Computed values

r²SCAN gives Al1 Ga1 Se2 in Pnma, #62 (remark: without LO-TO splitting) a highest optical phonon frequency at Γ of 419 cm-1. r²SCAN predicts that Co$_{2}$Si (dicobalt silicide) in Fm-3m, #225 (remark: without LO-TO splitting) has a highest optical phonon frequency at Γ of 432 cm-1. MACE-MPA-0 (machine-learned potential) gives K2H6SiO6 in R-3 (remark: without LO-TO splitting) a highest optical phonon frequency at Γ of 3507 cm-1. PBEsol gives Cr1 Mo3 in Pm-3n, #223 (remark: without LO-TO splitting) a highest optical phonon frequency at Γ of 323 cm-1. MACE-MPA-0 (machine-learned potential) gives Mg1 S1 Sb1 in Pmn2$_{1}$, #31 (remark: without LO-TO splitting) a highest optical phonon frequency at Γ of 296 cm-1. PBEsol predicts that EuSi$_{2}$ (europium disilicide) in I4/mmm, #139 (remark: without LO-TO splitting) has a highest optical phonon frequency at Γ of 443 cm-1. r2SCAN+D3(BJ)-ATM gives AgInC4N4 in P-43m (remark: without LO-TO splitting) a highest optical phonon frequency at Γ of 2280 cm-1. r²SCAN predicts that Al1 In3 O6 in P-6m2, #187 (uniaxial [11-20] strain of +1.6%) (remark: without LO-TO splitting) has a highest optical phonon frequency at Γ of 768 cm-1. PBEsol gives Ce4Mn4SiGe3 in I4mm (at 5 GPa) (remark: without LO-TO splitting) a highest optical phonon frequency at Γ of 376 cm-1. r²SCAN predicts that C2 Cr1 Mo1 Ta1 V1 in P4mm, #99 (ε = +2% along [110], all other strain components zero) (remark: without LO-TO splitting) has a highest optical phonon frequency at Γ of 704 cm-1. PBEsol predicts that As1 Ca1 Ir1 in P-6m2, #187 (remark: without LO-TO splitting) has a highest optical phonon frequency at Γ of 267 cm-1. PBEsol predicts that Ga3 In1 P1 Sb3 in P3m1, #156 (keeping the InGa$_{3}$PAs$_{3}$ lattice) (remark: without LO-TO splitting) has a highest optical phonon frequency at Γ of 370 cm-1.